Computed values

compound	symmetry	case	method	principal ¹⁷O hyperfine value (smallest in size) [MHz]	principal ¹⁷O hyperfine value (middle in size) [MHz]	principal ¹⁷O hyperfine value (largest in size) [MHz]	core-polarization part of the isotropic ¹⁷O hyperfine coupling [MHz]
alpha-Al2O3	R-3c	C on Al's site next to La on Al's site, charge -2, spin 1/2, about C1 symmetry, nucleus: O with 1 C at 1.43 Å and 3 Al at 1.89 to 2.07 Å, 1.43 Å from the atom with the most spin	DFT-HSE06	-2.11	-3.70	-32.6	5.83
monoclinic zirconia	P21/c, #14	W(Zr) center, charge 0, spin 1, about C1 symmetry, nucleus: O with 1 W at 2.02 Å and 2 Zr at 2.07 to 2.18 Å, 2.02 Å from the atom with the most spin	DFT-HSE06	0.39	3.17	-4.67	1.15